compound	symmetry	theory	remark	result
La4TiSn8	Pmm2	DFT-r2SCAN	-	number of 5s electrons per tin atom in filled states 1.4; Sn 5s-band center vs. E_F (occupied states) -7.09 eV; number of 5p electrons per tin atom in filled states 2.6; Sn 5p-band center vs. E_F (occupied states) -2.12 eV
tetragonal Y3Pd2Ag	P4/mmm	DFT-r2SCAN	metallic, and in good metals electrons carry most of the heat	bulk-to-shear modulus ratio 2.76; longitudinal wave velocity 4.20 km s⁻¹; shear sound velocity 2.08 km s⁻¹; mean acoustic wave velocity 2.33 km s⁻¹; θ_Debye 247 K; κ_min 0.59 W/(m K)
Mn2SbAs	P-6m2	DFT-r2SCAN	-	theoretical bandgap energy 0.0 eV
hexagonal Zr6PdAs2	P-62m	DFT-r2SCAN	-	orbital-resolved DOS at E_F for Zr 4d (eV⁻¹ per Zr atom) 0.91; orbital-resolved DOS at E_F for Pd 4d (eV⁻¹ per Pd atom) 0.18; orbital-resolved DOS at E_F for As 4s (eV⁻¹ per As atom) 0.010; orbital-resolved DOS at E_F for As 4p (eV⁻¹ per As atom) 0.090